DFT results

At the rev-vdW-DF2//r2SCAN+rVV10 level, H2 adsorbed on a full inhibitor layer of benzotriazole (bound by benzotriazole + OH* → C6H4N3* + H2O; 2.1 per nm²) on a-SiO$_2$ (4.1 OH/nm²) (simulation cell cross-section 1.45 nm²) (remark: r2SCAN+rVV10 missed its lab check on layers' densities and losses; one patch of a glass that a learned potential made; the slab has a lower form) shows an adsorption energy of the intact molecule, negative when bound of -0.07 eV.